First-principles data

GaAlAsBi [Pmm2] by GGA-PBE => theoretical band gap E_g 0.00 eV
ordered MgGe0.5Sn0.25Si0.25N2 [P1], [001], [100] shear strain component = +0.75% by GGA-PBE => average nearest-neighbor distance 1.904 Å, shortest N–neighbor distance in the first coordination shell 1.773 Å, maximum first-shell N–neighbour separation r_max 2.175 Å
ordered NaAg4Te1.5Se1.5 [Pmm2] by GGA-PBEsol => electronic DOS in a window of about ±0.4 eV centered on the Fermi energy 0.324 states/eV per atom
S2 Se4 Sn3, 2D slab, in-plane ε_xx = ε_yy = +1.6% by HSE06 (remark: doubtful) => valence band maximum below the vacuum level 6.63 eV
B1 Ga1 N2 [P-6m2] by LDA => theoretical band gap E_g 1.40 eV
Be1 Cd3 S2 Se2 [Cmm2] by GGA-PBE (remark: doubtful) => hole effective mass m_h* harmonically averaged over directions 0.732 m_e
Co3 Fe1 Mn1 Ni3 [P-4m2] by GGA-PBEsol => electronic DOS in a window of about ±0.2 eV centered on the Fermi energy 1.163 states/eV per atom, spin polarization near the Fermi level -3.51 %, largest on-site spin moment 2.755 Bohr magnetons
ordered Ba0.5Ca0.5TiO3 [Pmm2], +4.5% axial strain in the [010] direction by rigid-ion Morse (force field) (remark: doubtful) => ΔE vs. the undeformed cell 10.66 meV per atom, uniaxial stress (tension positive) 5.967 GPa
W2S3Te [Pmc21], -3.6% uniaxial strain along [100], other dimensions held by PBE+D3(BJ) => average nearest-neighbor distance 2.447 Å, shortest S–neighbor distance in the first coordination shell 2.390 Å, maximum first-shell S–neighbour separation r_max 2.421 Å
ordered In0.25Ga0.75Se [P3m1] by PBE+D3(BJ) (remark: without LO-TO splitting) => highest Γ-point phonon frequency 297 1/cm
Al2 Cd1 Te4 [Fd-3m] by GGA-PBE => mean atomic volume 30.1 Å^3/atom
ordered Sc0.5In0.5N [P4/mmm] by MACE-MPA-0 (machine-learned potential) => bulk modulus K 181 GPa